| compound | symmetry | case | theory | IP [eV] |
|---|---|---|---|---|
| ZnMoN2 | P63mc | (11-20) surface, 7.2 Å film | r2SCAN+SOC | 3.99 |